DFT results

Task: estimate the ωB97M-V//r²SCAN+rVV10 result for acetylacetone (enol) adsorbed on Si(100)-(2×1), with one NH2 and one H on each dimer, and every NH2 on the same side of the row (coverage 0.85 per nm², reacted: 1 of its O on 1 Si, 1 of its C on 1 Si, inserted into a surface bond, and in the surface 1 Si-Si bond opened) (remark: not checked against measurements; other products may be lower).
Answer: reactive adsorption energy from the gas (negative if exothermic) -1.45 eV

Task: estimate the ωB97M-V//ωB97X-D3(BJ) result for gaseous ZrS (name: zirconium monosulfide) (remark: a ground state's spin is unsure; spin-contaminated; not a one-electron transition, so may not be a spectrum's first strong band).
Answer: change in the cation's energy on relaxing from the neutral's geometry -0.01 eV

Task: estimate the HSE06 result for Mo-site Sn (Sn(Mo)) in 2H-MoS2 (each chemical potential set to the energy per atom of the pure element) (remark: a hybrid suits this metal reservoir poorly; not checked against measurements).
Answer: formation energy with Fermi level in mid gap 5.11 eV, most stable charge with Fermi level in mid gap -1 e, formation energy with Fermi level at valence band top (charge 0) 5.50 eV, formation energy with Fermi level at valence band top (charge -1) 5.83 eV and formation energy with Fermi level at valence band top (charge -2) 6.78 eV

Task: estimate the HSE06 ΔSCF result for a Hf atom (bonded to 6 O at 1.99 to 2.61 Å; 3.7 Å from the defect's centre; 0.6 Å into the amorphous HfO2 from the interface) at an O vacancy (charge +1; spin moment 1 μB; 4.1 Å into the amorphous HfO2 from the interface) in a stack of amorphous HfO2 on an amorphous Al2O3 substrate (remark: atoms' shifts narrowly missed their lab check; one small model of the interface; the mean of any spin-split line; includes a wider rearrangement of the stack; includes a move of the unpaired electrons, which photoemission may not show; the frozen core made Hf's shifts 21% too large in test molecules).
Answer: core-level Hf 4f binding-energy shift (relative to the mean line inside the amorphous HfO2 without the defect) -0.68 eV